DFT results

* wurtzite GaN co-doped with Sr (8.33% of cation sites) and Ti (8.33% of cation sites), relaxed lattice parameters and positions (zero stress), one Ga40Sr4Ti4N48 SQS, no configurational averaging: r²SCAN+rVV10 (remark: not checked against measurements) electromechanical coupling kt² 1.9 %
* wurtzite Ga0.75Sc0.25N with Y on 16.7% of the cation sites, stress-free, one quasi-random Ga28Sc12Y8N48 cell: hybrid DFT (HSE06) (remark: not checked against measurements) electromechanical coupling kt² 16.6 %
* wurtzite ZnO co-doped with Na (4.17% of cation sites) and In (4.17% of cation sites), relaxed lattice parameters and positions (zero stress), one Zn44Na2In2O48 SQS, no configurational averaging: DFT (r2SCAN) (remark: not checked against measurements) electromechanical coupling kt² 9.5 %
* La-substituted wurtzite Al0.67Sc0.33N (16.7% cation-site substitution), (0001) film, -2% epitaxial strain, one Al24Sc16La8N48 SQS supercell: DFT (PBEsol) (remark: the same calculation in r2SCAN+rVV10 missed its lab check) electromechanical coupling kt² 13.1 %
* wurtzite GaN co-doped with Mg (8.33% of cation sites) and Nb (4.17% of cation sites), relaxed lattice parameters and positions (zero stress), one Ga42Mg4Nb2N48 SQS, no configurational averaging: DFT-LDA (remark: not checked against measurements) electromechanical coupling kt² 2.6 %
* wurtzite GaN with Zn on 12.5% of the cation sites and Sn on 12.5% of the cation sites, stress-free, one quasi-random Ga36Zn6Sn6N48 cell: r²SCAN+rVV10 (remark: not checked against measurements) electromechanical coupling kt² 2.3 %
* wurtzite AlN co-doped with Mg (16.7% of cation sites) and Hf (16.7% of cation sites), (0001) film, 0% epitaxial strain, one Al32Mg8Hf8N48 SQS supercell: DFT (PBEsol) (remark: the same calculation in r2SCAN+rVV10 missed its lab check) electromechanical coupling kt² 20.3 %
* wurtzite Zn0.67Mg0.33O:Y with 4.17% cation-site substitution and 2.08% of cation sites vacant for charge compensation, relaxed lattice parameters and positions (zero stress), one Zn29Mg16Y2O48 SQS, no configurational averaging: DFT-LDA (remark: not checked against measurements) electromechanical coupling kt² 16.3 %
* wurtzite AlN with In on 16.7% of the cation sites, (0001) film at 0% biaxial strain, one quasi-random Al40In8N48 cell: r²SCAN+rVV10 (remark: this method missed its lab check) electromechanical coupling kt² 5.7 %
* Sc-substituted wurtzite AlN (27.1% cation-site substitution), (0001) film, 0% epitaxial strain, one Al35Sc13N48 SQS supercell: r²SCAN+rVV10 (remark: this method missed its lab check) electromechanical coupling kt² 16.3 %
* La-substituted wurtzite AlN (4.17% cation-site substitution), relaxed lattice parameters and positions (zero stress), one Al46La2N48 SQS, no configurational averaging: DFT (r2SCAN) (remark: the same calculation in r2SCAN+rVV10 missed its lab check) electromechanical coupling kt² 6.4 %
* Yb-substituted wurtzite AlN (25% cation-site substitution), relaxed lattice parameters and positions (zero stress), one Al36Yb12N48 SQS, no configurational averaging: r²SCAN+rVV10 (remark: this method missed its lab check) electromechanical coupling kt² 13.1 %
* wurtzite AlN with Mg on 12.5% of the cation sites and Hf on 12.5% of the cation sites, with the dopants filling whole columns along c, stress-free, Al36Mg6Hf6N48 cell: DFT (r2SCAN) (remark: the same calculation in r2SCAN+rVV10 missed its lab check) electromechanical coupling kt² 11.5 %
* vacancy-compensated Zn-doped wurtzite Al0.75Sc0.25N (Zn on 18.8% of cation sites, vacancies on 6.25% of N sites), relaxed lattice parameters and positions (zero stress), one Al27Sc12Zn9N45 SQS, no configurational averaging: r²SCAN+rVV10 (remark: this method missed its lab check) electromechanical coupling kt² 18.1 %
* arsenic-substituted AlN in the wurtzite structure at an anion-site concentration of 4.17%, relaxed lattice, Al48N46As2 simulation cell: r²SCAN+rVV10 (remark: this method missed its lab check) electromechanical coupling kt² 5.8 %
* wurtzite AlN co-doped with Mg (8.33% of cation sites) and Zr (8.33% of cation sites), relaxed lattice parameters and positions (zero stress), one Al40Mg4Zr4N48 SQS, no configurational averaging: DFT (PBEsol) (remark: the same calculation in r2SCAN+rVV10 missed its lab check) electromechanical coupling kt² 12.1 %
* wurtzite AlN co-doped with Mg (8.33% of cation sites) and Ti (8.33% of cation sites), (0001) film, +3% epitaxial strain, one Al40Mg4Ti4N48 SQS supercell: r²SCAN+rVV10 (remark: this method missed its lab check) electromechanical coupling kt² 23.5 %
* wurtzite AlN co-doped with Ga (8.33% of cation sites) and La (8.33% of cation sites), relaxed lattice parameters and positions (zero stress), one Al40Ga4La4N48 SQS, no configurational averaging: r²SCAN+rVV10 (remark: this method missed its lab check) electromechanical coupling kt² 6.3 %
* wurtzite AlN with Mg on 12.5% of the cation sites and Zr on 12.5% of the cation sites, stress-free, one quasi-random Al36Mg6Zr6N48 cell: r²SCAN+rVV10 (remark: this method missed its lab check) electromechanical coupling kt² 17.5 %
* wurtzite AlN co-doped with Ca (12.5% of cation sites) and Zr (12.5% of cation sites), relaxed lattice parameters and positions (zero stress), one Al36Ca6Zr6N48 SQS, no configurational averaging: DFT (PBEsol) (remark: the same calculation in r2SCAN+rVV10 missed its lab check) electromechanical coupling kt² 15.1 %
* wurtzite GaN co-doped with Li (4.17% of cation sites) and Zr (8.33% of cation sites), relaxed lattice parameters and positions (zero stress), one Ga42Zr4Li2N48 SQS, no configurational averaging: DFT (r2SCAN) (remark: not checked against measurements) electromechanical coupling kt² 2.9 %
* wurtzite GaN co-doped with Mg (8.33% of cation sites) and Ge (8.33% of cation sites), relaxed lattice parameters and positions (zero stress), one Ga40Mg4Ge4N48 SQS, no configurational averaging: DFT (r2SCAN) (remark: not checked against measurements) electromechanical coupling kt² 1.6 %
* Sc-substituted wurtzite AlN (41.7% cation-site substitution), (0001) film, -2% epitaxial strain, one Al28Sc20N48 SQS supercell: DFT (r2SCAN) (remark: the same calculation in r2SCAN+rVV10 missed its lab check) electromechanical coupling kt² 12.1 %
* wurtzite AlN co-doped with Be (12.5% of cation sites) and Hf (12.5% of cation sites), relaxed lattice parameters and positions (zero stress), one Al36Be6Hf6N48 SQS, no configurational averaging: DFT (PBEsol) (remark: the same calculation in r2SCAN+rVV10 missed its lab check; linear only in small fields) electromechanical coupling kt² 16.0 %